Calculated properties

Crystal & Space group & Case & Method & K$_0$ [GPa] & expt. \\
\hline
BaCdPF & P4/nmm & - & DFT (r2SCAN) & 53 & - \\
LiAg4F5 & I4 & - & DFT (r2SCAN) & 65 & - \\
Nb$_2$TiZnO$_8$ & #3 & - & r2SCAN+rVV10 & 188 & - \\
Ba$_3$Ge$_4$P$_6$ & #11 & - & DFT (r2SCAN) & 50 & - \\
ZrHfC & #12 & - & DFT (r2SCAN) & 131 & - \\
SbClOF$_8$ & #33 & - & r2SCAN+rVV10 & 16 & - \\
Al$_3$Fe$_2$ & #139 & - & DFT (r2SCAN) & 123 & - \\
Sb$_2$TeSe$_2$ & #12 & - & DFT (r2SCAN) & 18 & - \\
CuFeO(PO4) & Pnma & - & r2SCAN+U & 152 & - \\
bismuth magnesium titanate (Bi2MgTiO6) & R3, No. 146 & - & r2SCAN+rVV10 & 109 & - \\
RbUO3 & Pm-3m & - & DFT (r2SCAN) & 145 & - \\
Ir$_{12}$Mg$_2$Si$_7$ & #174 & - & DFT (r2SCAN) & 245 & - \\
Hf$_3$Se$_4$ & #176 & - & DFT (r2SCAN) & 68 & - \\
OsTc$_3$Er$_2$ & #194 & - & DFT (r2SCAN) & 196 & - \\
Fe3In3Sn4 & Im-3m & - & DFT (r2SCAN) & 64 & - \\
W$_4$Nb & #166 & - & r2SCAN+rVV10 & 295 & - \\
Mg$_3$PN & #221 & - & DFT (r2SCAN) & 100 & - \\
Nb$_3$Ge & #86 & ISPIN = 1 & DFT (r2SCAN) & 185 & - \\
AlHg$_2$AgS$_4$ & #121 & - & DFT (r2SCAN) & 63 & - \\
Be$_2$RhMn & #225 & - & DFT (r2SCAN) & 176 & - \\
SrSi$_6$N$_8$ & #44 & - & DFT (r2SCAN) & 162 & - \\
KBaP3O9 & P-1 & - & r2SCAN+rVV10 & 47 & - \\
Te & #152 & - & DFT (r2SCAN) & 16 & bulk modulus 23 GPa (measurement temperature between 1 and 300 K) \\
Ba$_2$Sb$_2$O$_7$ & #74 & - & DFT (r2SCAN) & 139 & - \\
CoFeB$_2$ & #31 & - & DFT (r2SCAN) & 263 & - \\
H$_5$IO$_6$ & #14 & - & r2SCAN+rVV10 & 27 & - \\
Eu2IrGa3 & Cm & - & DFT (r2SCAN) & 55 & - \\
Mo2N & I41/amd & - & DFT (PBEsol) & 322 & Mo2N (phase not stated): bulk modulus 301 GPa \\
BiY$_2$O$_2$ & #139 & - & DFT (r2SCAN) & 76 & - \\
ZrBi$_{12}$O$_{20}$ & #197 & - & DFT (r2SCAN) & 59 & - \\
tetragonal W$_5$Si$_3$ & - & - & DFT (r2SCAN) & 288 & - \\
Ga$_3$Ni$_2$Dy$_3$ & #63 & - & DFT (r2SCAN) & 90 & - \\